Q: What does HSE06 on r2SCAN geometries give for a Ga atom (neighbours O at 1.84, 1.85, 1.87 and 1.90 Å; nearest metal Ga at 2.80 Å; 1.93 Å from the defect) at an O vacancy (charge +2; the missing O was bonded to 2 Ga and 1 Zn; nearest metals Ga at 1.9 Å, Zn at 2.3 Å, Ga at 2.6 Å, Zn at 3.2 Å and Zn at 3.2 Å) in amorphous In-Ga-Zn-O (In:Ga:Zn = 1:2:1) (remark: such values missed their lab check; a learned potential made the glass)?
A: The quadrupole coupling C_Q of ⁷¹Ga is 26.3 MHz and the field-gradient asymmetry η is 0.49.

Task: estimate the HISS result for chlorine substituting for oxygen in amorphous indium gallium oxide with In:Ga = 1:2 (on a host O site, original nearest neighbours Ga (1.94 Å), Ga (1.97 Å) and In (2.19 Å)) (remark: a learned potential made the glass; not checked against measurements; one site in one model).
Answer: Fermi level, counted upwards from the conduction band minimum, at which the ion takes two electrons and parts into a neutral O vacancy and a distant ion (charge +1) 0.58 eV

Task: estimate the r2SCAN ΔSCF on r2SCAN+rVV10 geometries result for a surface Co atom (bonded to 9 Co, and to Ga of the adsorbate; 0.2 Å above the adsorbate-free surface's top heavy atom; one of 3 alike) beside intact adsorbed GaEt3 on clean (0001) surface of cobalt (at a coverage of 1.19/nm²) (remark: its lab check passed, but had no case like this; its calibration, in a metal, may not carry over; at best metastable, as a reacted form is lower; about the mean of a spin-split line).
Answer: core-level Co 2p3/2 binding energy (from the Fermi level, calibrated to one measured line) 778.30 eV

Task: estimate the r2SCAN+rVV10 result for a free-standing (100) film of 6 cation layers cut from β (C2/m) Ga2O3 (indexed on a 12.2 × 3.0 × 5.8 Å cell, 2×1 cell, bare, doped with 1 Sc for Ga per 35 Å² cell, dopants in the outermost cation layer) (remark: not checked against measurements).
Answer: mean effective coordination number of Sc 5.0, mean bond length of Sc 2.057 Å, mean Bader charge of Sc 2.12 e and mean change in the bond vectors far from the dopants 0.00 Å

Task: estimate the PBEsol at r2SCAN's lattice result for Zr on Al's site next to interstitial N in wurtzite AlN (space group P63mc) (charge -2, Cs symmetry).
Answer: mean distance from N to 3 Al neighbours (for the defect's N, 72-site cell, one k-point) 1.985 Å

Q: What does DFT-r2SCAN give for an O atom (neighbours Zn at 1.96 Å (which has 4 O), In at 2.06 Å (5 O), In at 2.09 Å (6 O); 2.58 Å from the defect) at an O vacancy with two H 4.3 Å away (charge 0; as two H on metals; the missing O was bonded to 4 In; the metals nearest to the vacant site are In at 2.2 Å, In at 2.7 Å, In at 2.7 Å, In at 2.9 Å and Zn at 3.0 Å) in non-crystalline In-Zn oxide of metal composition In:Zn = 1:2 (remark: not checked against measurements; a learned potential made the glass; includes a lasting rearrangement of the glass; with the core hole its sign may differ)?
A: The initial-state O 1s binding-energy shift (relative to its element's mean in the defect-free film) is -0.14 eV and the initial-state O 1s binding-energy shift (relative to the same atom without the defect) is -0.90 eV.

Q: What does DD-RSH-CAM give for Ba_Sb in stibnite Sb₂S₃ (space group No. 62) (4c Wyckoff site, 6 S neighbors, mean distance 2.84 Å)?
A: The distance from the Ba atom to its nearest neighbour, S (charge +1) is 3.03 Å, the displacement of the Ba atom from the lattice site (charge +1) is 0.77 Å, the distance from the Ba atom to its nearest neighbour, S (charge -1) is 3.06 Å and the displacement of the Ba atom from the lattice site (charge -1) is 0.59 Å.

Task: estimate the r2SCAN+rVV10 result for a bilayer of PtSSe (S-Pt-Se from the bottom) on PtSSe (Se-Pt-S from the bottom) with its upper layer shifted 5/6 of the cell's long diagonal from AcB BaC stacking (sites lettered from the bottom, anions in capitals, AcB CbA is at 1/3) (remark: not checked against measurements).
Answer: energy relative to AcB CbA stacking 52.87 meV per unit cell and interlayer spacing between the facing atomic planes 3.325 Å

Q: What does r2SCAN+rVV10 give for a bilayer of GaSe-type Ga2SeTe (Se-Ga-Ga-Te from the bottom) sliding from AbbA BccB to AbbA CaaC stacking (site order: bottom to top, uppercase = anion) (remark: not checked against measurements; the shear stress is rough)?
A: The peak interlayer shear stress (out of AbbA BccB stacking) is 291 MPa.

Task: estimate the r2SCAN+rVV10 result for an O atom (bonded to C and Ru; O-C 1.25 Å, O-Ru 2.11 Å) of intact adsorbed Ru(acac)3 on bare Ru(0001) (coverage 0.63 per nm²) (remark: partly dissociated, with a bond stretched by over 18%).
Answer: height above the adsorbate-free surface's top heavy atom 2.9 Å

Q: What does DFT-HSE06 give for Be on Ga's site next to Zr on Ga's site in beta-Ga2O3 (space group C2/m) (charge +1, spin 1/2, on the Ga site with 4 O at a mean 1.84 Å and the Ga site with 6 O at a mean 2.00 Å, about C1 symmetry, nucleus: O with 1 Be at 1.60 Å and 2 Ga at 1.83 to 1.94 Å, 2.66 Å from the atom with the most spin)?
A: The principal ¹⁷O hyperfine value (smallest in size) is 1.01 MHz, the principal ¹⁷O hyperfine value (middle in size) is 1.20 MHz, the principal ¹⁷O hyperfine value (largest in size) is -12.0 MHz and the core-polarization part of the isotropic ¹⁷O hyperfine coupling is 3.43 MHz.

Task: estimate the DFT-r2SCAN result for a free-standing 1.32 nm thick (0001) film of NbSi₂ (space group No. 180) (6-atomic-layer-thick film) (remark: not checked against measurements).
Answer: excess energy over the bulk crystal (0 K) 0.330 eV/atom and excess energy per nominal surface area (0 K) 2.38 J/m²